LiGdHfO4 [Pnma, no. 62] by DFT-r2SCAN => enthalpy of formation -3.45 eV atom⁻¹
Ca3Sc [P-3, no. 147] by DFT-r2SCAN => enthalpy of formation 0.02 eV atom⁻¹
Sc3Pt4In [Pmma, no. 51] by DFT-r2SCAN => enthalpy of formation -1.16 eV atom⁻¹
Cd4Zn7CoMo12O48 [P1, no. 1] by r2SCAN+U => enthalpy of formation -1.84 eV atom⁻¹
TaSn [Pmm2, no. 25] by DFT-r2SCAN => enthalpy of formation 0.05 eV atom⁻¹
SiO2 [Ia-3d] by DFT-HSE06 => enthalpy of formation -2.92 eV atom⁻¹ [expt.: SiO2 (low-temperature quartz, P3121): formation enthalpy = -911.5 kJ/mol (298 K)]
ZrSnSiO6 [C2/m, no. 12] by r2SCAN+rVV10 => enthalpy of formation -2.90 eV atom⁻¹
CoCu2GeAs3 [P-1, no. 2] by r2SCAN+rVV10 => enthalpy of formation -0.08 eV atom⁻¹
Sr2SnWO6 [P6_3/mcm, no. 193] by DFT-r2SCAN => enthalpy of formation -2.37 eV atom⁻¹
KYMo2O8 [Pbcn, no. 60] by r2SCAN+rVV10 => enthalpy of formation -2.66 eV atom⁻¹
Al2Sn2O5 [Ccc2, no. 37] by r2SCAN+rVV10 => enthalpy of formation -2.39 eV atom⁻¹
MgMoTeO6 [P21212] by r2SCAN+rVV10 => enthalpy of formation -2.05 eV atom⁻¹
Bi4O5S [Pbcn, no. 60] by r2SCAN+rVV10 => enthalpy of formation -1.20 eV atom⁻¹
La4SbO4I [P-1, no. 2] by r2SCAN+D4 => enthalpy of formation -3.17 eV atom⁻¹
Ti3RuGa2Ge3 [P21/c] by DFT-r2SCAN => enthalpy of formation -0.53 eV atom⁻¹
CaSnGe6Se8 [Immm] by DFT-r2SCAN => enthalpy of formation -0.41 eV atom⁻¹